First-principles data

* Ir(Me-amd)(CO)<sub>2</sub>* -> Ir(CH<sub>3</sub>NC(CH<sub>3</sub>)NCH<sub>2</sub>)(CO)<sub>2</sub>* + H* on Ir(111) with 5.6×10¹⁴ CO cm⁻² preadsorbed, 1.61 nm² cell, Me-amd: N,N'-dimethylacetamidinate: rev-vdW-DF2 C-H separation at the saddle point for the dissociating bond 1.53 Å, transition-state imaginary-mode wavenumber with immobile slab atoms, sign dropped 796 cm⁻¹, total net Bader charge of the adsorbed species in the TS geometry -0.06 e, zero-point energy correction to the forward activation energy -0.09 eV